Computed values

crystal & symmetry & case & method & remark & energy difference ΔE with respect to the Cmmm phase [meV atom⁻¹] \\
\hline
IrPt & R$\bar{3}$m & - & DFT-LDA & doubtful: it includes the strain energy of another functional's geometry & -147.9 \\
FeNi$_{2}$ & I4/mmm & - & EAM (force field) & - & 10.59 \\
Co$_{3}$Rh & P$\bar{6}$m2 & - & PET-OMat-S (machine-learned potential) & - & -20.77 \\
CoCu & Pm-3m & - & EAM (force field) & - & 17.56 \\
NbO$_{4}$Sb & P2$_{1}$/c & - & DFT (PBEsol) & - & -154.2 \\
TaW & R$\bar{3}$m & - & DFT (r2SCAN) & doubtful: it includes the strain energy of another functional's geometry & 486.4 \\
AsO$_{4}$Ta & Cmmm & starting from the P$\bar{1}$ structure & WC & doubtful: it includes the strain energy of another functional's geometry & -0.01 \\
ordered Mg$_{0.75}$Zn$_{0.25}$O & P4/mmm & - & DFT (PBE) & doubtful: it includes the strain energy of another functional's geometry & -0.11 \\
CuPt & P$\bar{6}$m2 & - & MACE-MPA-0 (machine-learned potential) & - & -49.05 \\
BiPb & Pm$\bar{3}$m & - & DFT (PBE) & doubtful & 8.93 \\
VW & Pm$\bar{3}$m & - & PW91 & doubtful: it includes the strain energy of another functional's geometry & -11.24 \\
NbO$_{4}$Ru & I$\bar{4}$m2 & - & AM05 & doubtful: it includes the strain energy of another functional's geometry & 78.56 \\